We ran rev-vdW-DF2 on the reaction Co(acac)2(g) + 6 O2(g) → Co(s) + 6 CO2(g) + 4 CO(g) + 7 H2(g) (acac: acetylacetonate) (remark: this method missed its lab check, putting depositions too far uphill) and found that its reaction energy (electronic) is -17.58 eV, its reaction free energy at 200 °C with each gas at 1 bar is -25.33 eV, its reaction free energy at 300 °C with each gas at 1 bar is -26.63 eV and its reaction free energy at 400 °C with each gas at 1 bar is -27.96 eV.

We ran r²SCAN+rVV10//rev-vdW-DF2 on the gas-to-solid reaction forming one MoSi2(s) from MoCl4(g) and 4 SiH2I2(g), with 2 SiCl2(g) and 8 HI(g) as by-products (remark: this method missed its lab check, putting depositions too far uphill) and found that its reaction energy (electronic) is 4.78 eV, its reaction free energy at 200 °C with each gas at 1 bar is 1.47 eV, its reaction free energy at 300 °C with each gas at 1 bar is 0.87 eV and its reaction free energy at 400 °C with each gas at 1 bar is 0.26 eV.